{"formula": "rhombohedral TiVO3", "sg": "R3c", "case": "neutral oxygen-site vacancy, 40-atom cell", "xc": "GAM", "net spin moment of the cell [μB]": 0.000, "largest spin moment on one atom [μB]": 2.286}